First-principles data

## ZnBe3Se4 (Pmn21)
r2SCAN+rVV10 results
density: 4.63 g/cm³
energy above competing phases: 16 meV/atom
cohesive energy: 3.92 eV/atom

## Ga7P7H3Cl3 (Pmn21)
r2SCAN+rVV10 results
density: 3.43 g/cm³
energy above competing phases: 15 meV/atom
cohesive energy: 3.45 eV/atom

## SrHfN2 (Pna21)
DD-RSH-CAM with spin-orbit coupling results
calculated excess of the least direct gap over the band gap by DD-RSH-CAM: 0.00 eV

## LiBS2 (I-42d)
r2SCAN results
density: 2.30 g/cm³
energy above competing phases: 3 meV/atom
cohesive energy: 4.34 eV/atom

## Be2C (Fm-3m)
a search for surface states (r2SCAN) results
calculated reach of empty surface states into the gap: 0.00 eV
calculated reach of filled surface states into the gap: 0.00 eV
calculated part of the gap that surface states fill: 0.00 eV

## Hf9Ta7N24 (R3)
r2SCAN results
net moment: 0.00 μB/atom

## AgCO2 (P21/c)
HSE06 results
calculated band gap: 4.02 eV

## Ni2Sn (P63/mmc)
RPBE results
adsorption energy of O by RPBE: 0.70 eV
adsorption energy of CO by RPBE: -1.47 eV

## Li12Al13O26 (P-1)
r2SCAN results
energy of formation: -2.92 eV/atom

## Ca2Th3Ge3C(0001) slab (P63/mcm)
r2SCAN results
work function: 2.75 eV

## MgV2O5 (Cmcm)
r2SCAN+U results
density: 3.39 g/cm³
energy above competing phases: 20 meV/atom

## gamma-Pb3V2O8
r2SCAN results
density: 7.49 g/cm³
energy above competing phases: 22 meV/atom
cohesive energy: 5.17 eV/atom

## YZrRh2 (Fm-3m), (311) surface
r2SCAN results
work function: 3.08 eV

## V5W4S (Cmcm)
r2SCAN results
volume: 14.3 Å³/atom

## ScTi5N3 (Imma)
r2SCAN results
bulk modulus: 178 GPa

## HfZrO4(111) slab (P212121)
r2SCAN results
surface energy: 1.37 J/m2

## PbVO3(OH) (P-1)
HSE06 results
calculated least direct gap: 3.76 eV

## Zr3MnPd12 (P4/mmm)
r2SCAN results
shear modulus: 82 GPa
Young's modulus: 213 GPa

## CdVO3 (P21/c), element: O
r2SCAN+U results
energy of a vacancy of O in a face: 2.38 eV

## LaV2ReO10 (I4/m)
r2SCAN+rVV10 results
net moment: 0.00 μB/atom

## BiSb2Te4 (R-3m)
r2SCAN+rVV10 results
energy of formation: -0.10 eV/atom

## V3WNi2N (Fd-3m)
r2SCAN results
volume: 11.6 Å³/atom

## Zr6B4AsN3 (P-6m2)
r2SCAN results
shear modulus: 141 GPa
Young's modulus: 349 GPa

## MgAu2HfO4 (Pbcn)
r2SCAN results
net moment: 0.00 μB/atom

## Co2Ga2GeSb (R3m)
r2SCAN results
net moment: 0.00 μB/atom

## NaPd7 (P63/mmc), point defect C_i
r2SCAN results
binding energy of one added C atom: -0.05 eV
volume that one added C atom takes up: 8.7 Å³
change of the cell's net moment with one C atom added: -4.69 μB

## Lu3GaN (Pm-3m)
r2SCAN results
net moment: 0.00 μB/atom

## BaLaCuTiO6 (Pma2)
r2SCAN+U results
net moment: 0.00 μB/atom

## Ta2B (I4/mcm)
r2SCAN results
calculated band gap: 0.00 eV
observed: band gap = 0 eV (C16 (Al2Cu type), a metal, no gap)

## TiP2O6F2 (P-3m1)
HSE06 results
calculated least direct gap: 4.08 eV

## InAlO3 (C2/m), point defect H_i
r2SCAN, against HSE06's band edges results
formation energy of interstitial H⁺ at the valence-band top, from H2 gas: -2.32 eV

## Ca2TiO4 (Pbca), point defect Mn_Ti
the study of a defect in HSE06 (in r2SCAN's lattice) results
defect's donor level by HSE06, below the conduction-band bottom: 3.48 eV
defect's acceptor level by HSE06, above the valence-band top: 2.77 eV
defect's deepest level by HSE06, from the nearer band edge: 1.22 eV